α-Si$_{3}$N$_{4}$, C at the N position (site 4 of 4), 1 in every 16 substituted / rev-vdW-DF2 (remark: doubtful) / total spin moment per cell 0.999 Bohr magnetons
Al4SbAs3 (space group P-43m), neutral Al-on-As antisite, 32-atom cell / PBEsol+D3(BJ) (remark: doubtful: the moment doesn't fit the electron count, so bands are partly filled on this k-mesh) / total spin moment per cell 1.5 Bohr magnetons / highest spin moment of any atom 0.429 Bohr magnetons
trigonal Al$_{2}$Ga$_{3}$ScN$_{6}$ (space group P3m1, No. 156), Sn at the Al position (site 2 of 2), 16.7% Sn substitution / GGA-PBE (remark: doubtful) / total spin moment per cell 0.426 Bohr magnetons / highest spin moment of any atom 0.069 Bohr magnetons
delafossite AlCuO$_{2}$ (space group R-3m, No. 166), Cd at the Al position, 1 in every 7 substituted / GGA-PBE / total spin moment per cell 1 Bohr magnetons / highest spin moment of any atom 0.121 Bohr magnetons
defect chalcopyrite Al$_{2}$CdS$_{4}$, Au at the Cd position, 1 in every 5 substituted / AM05 / total spin moment per cell 0.999 Bohr magnetons / highest spin moment of any atom 0.265 Bohr magnetons
rhombohedral NiO (space group R-3m, No. 166), neutral Ni vacancy, simulation box of 28 atoms / vdW-DF2 / total spin moment per cell 0.000 Bohr magnetons / highest spin moment of any atom 1.341 Bohr magnetons
cubic HfMg$_{4}$N$_{4}$ (space group P-43m, No. 215), C at the N position, 1 in every 16 substituted / revTPSS / total spin moment per cell 1 Bohr magnetons / highest spin moment of any atom 0.310 Bohr magnetons
YScSi2O7 (space group C2), Fe substituting for Si, 1 in 6 / DFT-LDA / total spin moment per cell 4 Bohr magnetons / highest spin moment of any atom 3.121 Bohr magnetons
RbMg4ScAs4 (space group P2/m), neutral Mg vacancy (7-fold site), 30-atom cell / GGA-PBEsol (remark: doubtful) / total spin moment per cell 0.435 Bohr magnetons / highest spin moment of any atom 0.075 Bohr magnetons
W3MoSe8 (space group Pmm2), Bi substituting for Se (site 3 of 4), 1 in 16 / GGA-PBE (remark: doubtful: the moment doesn't fit the electron count, so bands are partly filled on this k-mesh) / total spin moment per cell 0.714 Bohr magnetons / highest spin moment of any atom 0.198 Bohr magnetons
zinc-blende AlP, Pb at the Al position, 1 in every 16 substituted / PBE0 (remark: doubtful) / total spin moment per cell 0.500 Bohr magnetons / highest spin moment of any atom 0.020 Bohr magnetons
monoclinic FeNaO$_{2}$ (space group C2/m, No. 12), Hg at the Na position, 1 in every 8 substituted / GGA-PBEsol (remark: doubtful) / total spin moment per cell 0.334 Bohr magnetons / highest spin moment of any atom 3.732 Bohr magnetons